Computed values

| Compound | Space group | Theory | Remark | Mixing enthalpy with respect to C2/m VMoS₄ and C2/m TiMoS₄ [meV/atom] |
|---|---|---|---|---|
| triclinic Mo₂S₈TiV | P1̄ | r2SCAN+rVV10 | doubtful: the cell and its end members may not have kept one structure | -1.410 |